Computed values

We ran LDA (VWN) on AlInGa2O6 in R3 (remark: doubtful: it includes the strain energy of another functional's geometry) and found that its energy of mixing from AlGa3O6 and AlIn3O6 in the R3 structure is 13.08 meV/atom.